First-principles data

According to r2SCAN, an O atom (bonded to 1 In, 1 Ga and 1 Zn; 2.95 Å from the defect) at an O vacancy holding two H (charge 0; as two H on metals; the missing O was bonded to 2 Ga and 1 Zn; nearest metals Ga at 1.9 Å, Zn at 2.1 Å, Ga at 2.2 Å, In at 3.4 Å and Ga at 3.7 Å) in reduced-density amorphous InGaZnO$_{4}$ (ρ = 5.24 g cm⁻³) (remark: such values missed their lab check; a learned potential made the glass) has a ¹⁷O C_Q of 5.50 MHz and a quadrupolar asymmetry parameter η$_{Q}$ of 0.30.
At the HSE06 on r²SCAN geometries level, an O atom (bonded to 2 In, 1 Ga and 1 Zn; 3.20 Å from the defect) at an O vacancy holding one H (charge +1; as H on metal; the missing O was bonded to 1 In, 1 Ga and 1 Zn; nearest metals Ga at 1.9 Å, Zn at 2.3 Å, In at 2.6 Å, Zn at 3.0 Å and In at 3.5 Å) in amorphous In-Ga-Zn oxide (In:Ga:Zn = 4:2:3) (remark: such values missed their lab check; a learned potential made the glass; the sign means little, as η is near 1) shows a ¹⁷O C_Q of 3.17 MHz.
According to LAK on r²SCAN geometries, an O atom (bonded to 2 In and 1 Zn; 2.68 Å from the defect) at an O vacancy holding one H (charge +1; as H on metal; the missing O was bonded to 3 In and 1 Zn; nearest metals Zn at 2.2 Å, In at 2.2 Å, In at 2.3 Å, In at 2.3 Å and Zn at 3.4 Å) in non-crystalline In-Zn oxide of metal composition In:Zn = 2:1 (remark: such values missed their lab check; a learned potential made the glass) has a ¹⁷O C_Q of 3.75 MHz.
At the LAK on r²SCAN geometries level, an O atom (bonded to 1 In, 1 Ga and 2 Zn; 3.16 Å from the defect) at an O vacancy holding one H (charge +1; as H on metal; the missing O was bonded to 1 In, 1 Ga and 2 Zn; nearest metals Zn at 1.9 Å, Zn at 1.9 Å, In at 2.3 Å, Ga at 2.9 Å and Ga at 3.6 Å) in amorphous multicomponent oxide with In, Ga and Zn cations in a mole ratio of 1:1:2 (remark: such values missed their lab check; a learned potential made the glass) shows a ¹⁷O C_Q of 3.70 MHz.
At the r²SCAN with semicore states level, an O atom (bonded to 3 In and 1 Ga at 1.87 to 2.30 Å) in amorphous multicomponent oxide with In, Ga and Zn cations in a mole ratio of 3:1:1 (quenched sample no. 3, free of defects) (remark: such values missed their lab check; a learned potential made the glass) shows a ¹⁷O C_Q of 2.69 MHz.
At the HSE06 on r²SCAN geometries level, an O atom (bonded to 2 In and 1 Zn; 3.89 Å from the defect) at an O vacancy holding one H (charge +1; as H on metal; the missing O was bonded to 1 In and 3 Zn; nearest metals Zn at 1.9 Å, In at 2.1 Å, Zn at 2.3 Å, Zn at 2.8 Å and Zn at 3.2 Å) in non-crystalline In-Zn oxide of metal composition In:Zn = 1:3 (remark: such values missed their lab check; a learned potential made the glass; the sign means little, as η is near 1) shows a ¹⁷O C_Q of 4.08 MHz.
According to r2SCAN, an O atom (bonded to 2 In, 1 Ga and 1 Zn; to 1 In, 1 Ga and 1 Zn without the defect; 3.99 Å from the defect) at an O vacancy holding two H (charge +2; as one H on metal and a hydroxyl; the missing O was bonded to 1 In, 1 Ga and 2 Zn; nearest metals Zn at 1.7 Å, Ga at 2.0 Å, Zn at 2.1 Å, In at 3.0 Å and Ga at 3.4 Å) in amorphous multicomponent oxide with In, Ga and Zn cations in a mole ratio of 3:1:2 (remark: such values missed their lab check; a learned potential made the glass; includes a lasting rearrangement of the glass) has a ¹⁷O C_Q of 4.28 MHz and a quadrupolar asymmetry parameter η$_{Q}$ of 0.37.
At the LAK on r²SCAN geometries level, an O atom (bonded to 3 In and 1 Ga at 1.89 to 2.36 Å) in amorphous In-Ga oxide (In:Ga = 3:1) (defect-free, quenched sample 2) (remark: such values missed their lab check; a learned potential made the glass) shows a ¹⁷O C_Q of -2.27 MHz.
At the HSE06 on r²SCAN geometries level, an O atom (bonded to 3 In and 1 Ga; 3.89 Å from the defect) at interstitial H (charge -1; as a hydroxyl; nearest metals Ga at 2.7 Å, In at 2.7 Å, In at 2.8 Å, In at 2.9 Å and In at 3.1 Å) in amorphous multicomponent oxide with In, Ga and Zn cations in a mole ratio of 2:2:1 (remark: such values missed their lab check; a learned potential made the glass; metals trap two of the electrons, and in HSE06 such forms are almost never as stable as charge +1) shows a ¹⁷O C_Q of -2.90 MHz.
According to r2SCAN, an O atom (bonded to 1 In and 2 Ga; 2.69 Å from the defect) at an O vacancy (charge 0; the missing O was bonded to 1 In, 2 Ga and 1 Zn; nearest metals Ga at 1.6 Å, In at 1.6 Å, Zn at 1.9 Å, Ga at 3.2 Å and Ga at 3.2 Å) in amorphous In-Ga-Zn oxide (In:Ga:Zn = 1:2:1) (remark: such values missed their lab check; a learned potential made the glass; includes a lasting rearrangement of the glass) has a ¹⁷O C_Q of 5.36 MHz and a quadrupolar asymmetry parameter η$_{Q}$ of 0.01.
According to HSE06 on r²SCAN geometries, an O atom (bonded to 3 Ga; 2.78 Å from the defect) at interstitial H (charge +1; as a hydroxyl; nearest metals Ga at 2.3 Å, In at 2.5 Å, Ga at 2.7 Å, Ga at 2.8 Å and In at 3.1 Å) in amorphous In-Ga oxide (In:Ga = 1:2) (remark: such values missed their lab check; a learned potential made the glass) has a ¹⁷O C_Q of 6.62 MHz.
According to HSE06 on r²SCAN geometries, an O atom (bonded to 2 In and 1 Ga; 1.57 Å from the defect) at interstitial H (charge -1; as a hydroxyl; nearest metals Zn at 2.5 Å, Zn at 2.6 Å, Zn at 2.6 Å, In at 2.9 Å and In at 2.9 Å) in amorphous multicomponent oxide with In, Ga and Zn cations in a mole ratio of 5:1:3 (remark: such values missed their lab check; a learned potential made the glass; metals trap two of the electrons, and in HSE06 such forms are almost never as stable as charge +1; includes a lasting rearrangement of the glass; the sign means little, as η is near 1) has a ¹⁷O C_Q of 3.63 MHz.
At the r2SCAN level, an O atom (bonded to 3 Ga; 3.07 Å from the defect) at an O vacancy holding one H (charge -1; as H on metal; the missing O was bonded to 2 Ga and 2 Zn; nearest metals Ga at 1.4 Å, Ga at 1.7 Å, Ga at 2.1 Å, Ga at 3.0 Å and Ga at 3.6 Å) in non-crystalline Ga-Zn oxide of metal composition Ga:Zn = 5:1 (remark: such values missed their lab check; a learned potential made the glass; metals trap two of the electrons, and in HSE06 such forms are almost never as stable as charge +1) shows a ¹⁷O C_Q of -5.81 MHz and a quadrupolar asymmetry parameter η$_{Q}$ of 0.88.
According to r2SCAN, an O atom (bonded to 2 In and 2 Zn; to 3 In and 1 Zn without the defect; 2.99 Å from the defect) at an O vacancy holding two H (charge +2; as one H on metal and a hydroxyl; the missing O was bonded to 1 In and 3 Zn; nearest metals Zn at 1.8 Å, In at 2.0 Å, Zn at 2.4 Å, Zn at 2.4 Å and In at 3.6 Å) in amorphous multicomponent oxide with In, Ga and Zn cations in a mole ratio of 5:1:6 (remark: such values missed their lab check; a learned potential made the glass; includes a lasting rearrangement of the glass) has a ¹⁷O C_Q of -1.77 MHz and a quadrupolar asymmetry parameter η$_{Q}$ of 0.43.
At the r2SCAN level, an O atom (bonded to 2 In and 2 Zn; 3.99 Å from the defect) at an O vacancy holding one H (charge +1; as H on metal; the missing O was bonded to 2 In, 1 Ga and 1 Zn; nearest metals In at 2.1 Å, In at 2.3 Å, Ga at 2.3 Å, Zn at 3.0 Å and Zn at 3.4 Å) in amorphous multicomponent oxide with In, Ga and Zn cations in a mole ratio of 2:1:3 (remark: such values missed their lab check; a learned potential made the glass) shows a ¹⁷O C_Q of 3.25 MHz and a quadrupolar asymmetry parameter η$_{Q}$ of 0.57.
At the r2SCAN level, an O atom (bonded to 1 Ga and 2 Zn; 3.66 Å from the defect) at an O vacancy (charge +2; the missing O was bonded to 1 In and 3 Zn; nearest metals Zn at 1.9 Å, Zn at 2.1 Å, In at 2.2 Å, Zn at 2.5 Å and Zn at 3.6 Å) in amorphous In-Ga-Zn oxide (In:Ga:Zn = 1:1:4) (remark: such values missed their lab check; a learned potential made the glass; the sign means little, as η is near 1) shows a ¹⁷O C_Q of 4.83 MHz and a quadrupolar asymmetry parameter η$_{Q}$ of 0.93.